Calculated properties

Formula, Case, Method, Remark, "F 1s BE (vs. E_vac of the adsorbate-free surface, one-point calibration to experiment) [eV]"
hydroxylated monoclinic HfO2 (-111) facet with 2.3 terminal OH and 2.3 μ-OH groups per nm², "F atom (bonded to Mo, and to Hf of the surface; one of 3 alike) of intact adsorbed MoF6, coverage 0.76 per nm²", HSE06 ΔSCF on r²SCAN+rVV10 geometries, "its lab check passed, but had no case like this; partly dissociated, with a bond stretched by over 18%", 690.01
clean α-Al2O3(0001) surface, "F atom (bonded to C; one of 4 alike) of intact adsorbed hexafluoroacetylacetone (enol), coverage 0.73 per nm²", PBEsol ΔSCF on r²SCAN+rVV10 geometries, "its lab check passed, but had no case like this; at best metastable, as a reacted form is lower; a bond of the surface opens", 694.08